## LiPdAl$_2$ (Fm$\bar{3}$m)
optB88-vdW results
density of states within about 0.2 eV of the Fermi energy: 0.226 states/eV per atom
mean Fermi velocity ⟨v$_F$⟩: 10.73 10⁵ m/s

## Bi$_2$Sb (C2/m), ε_[001] = +1%, uniaxial
rev-vdW-DF2 results
remark: doubtful
density of states within about 0.2 eV of the Fermi energy: 0.102 states/eV per atom

## Co$_3$Cu$_4$Pt (P3m1), +1.6% (0001) biaxial strain
GGA-PBEsol results
density of states within about 0.2 eV of the Fermi energy: 0.667 states/eV per atom
spin polarisation near the Fermi level: -49.56 %
max. atomic spin moment m$_s$: 1.653 μ_B
strain energy: 7.516 meV/atom
mean in-plane stress σ$_∥$ (positive = tensile): 6.097 GPa

## B19 TiPd
r2SCAN meta-GGA results
density of states within about 0.2 eV of the Fermi energy: 1.035 states/eV per atom
mean Fermi velocity ⟨v$_F$⟩: 3.174 10⁵ m/s
E − E(CsCl-type): -89.18 meV/atom